Calculated properties

Task: estimate the DD-PBE0 on HSE06 geometries result for the complex formed by Ta replacing Zr and La replacing Zr in m-ZrO2 (q = -1, S = 1/2, approximately C1 symmetry).
Answer: N↑ − N↓ summed over all La atoms 0.00 electrons, N↑ − N↓ summed over all O atoms 0.25 electrons, N↑ − N↓ summed over all Ta atoms 0.62 electrons and N↑ − N↓ summed over all Zr atoms 0.12 electrons